DFT results

BEEF-vdW run on Zn2Pd5Mg (space group I4/mmm, No. 139), (100)-oriented surface, 10.2 Å thick layer (remark: doubtful: it includes the strain energy of another functional's geometry) finished: surface energy σ = 1.29 J/m2
DFT (PBEsol) run on VPd3 (space group P63/mmc), (0001) surface, 6.6 Å film finished: net magnetic moment μ = 0.18 μB/atom